DFT results

Y4BiTe3 in Pm-3m
functional: r²SCAN+rVV10
volume per atom: 29.4 Å³ per atom

Li2Sr2Nb3O10 in I4/mmm
functional: r²SCAN+rVV10, for the best-conducting or the mean polarisation
lowest plasmon energy (best-conducting or mean polarization): 1.57 eV

Zn4Se3S in I-42m
functional: DFT-HSE06
computed smallest direct band-gap energy Eg,dir: 2.68 eV

RbClO4(210) slab in Pnma
functional: r²SCAN+rVV10
surface energy γ: 0.22 J/m^2